Calculated properties

1. HfWZn6 (space group P4/mmm): r2SCAN meta-GGA computed VBM–CBM gap 0.00 eV
2. AlGaInP<sub>3</sub> (space group Imm2, #44), +1% equibiaxial strain in (001): PBE+D3(BJ) mean atomic volume 22.2 Å³/atom